First-principles data

Compound  Method  Remark  Result
NbN(10-10) [P-6m2]/CaO2(001) [I4/mmm]  r2SCAN+rVV10  this method failed a lab check: work of separation  work of separation 0.50 J m-2
ZrO2(110) [Pca21]/CdS(110) [F-43m]  r2SCAN+rVV10  -  work of separation 0.89 J m-2; minimum atom–atom distance between film and substrate 2.17 angstrom; interface dipole -1.03 eV
Fm-3m AgBr(100) on I4/mcm SrS2(112)  r2SCAN+rVV10  -  work of separation 0.72 J m-2; minimum atom–atom distance between film and substrate 2.56 angstrom; interface dipole 0.82 eV
TaC(100) [Fm-3m]/ErAuSn(100) [F-43m]  r2SCAN+rVV10  this method failed a lab check: work of separation  work of separation 1.41 J m-2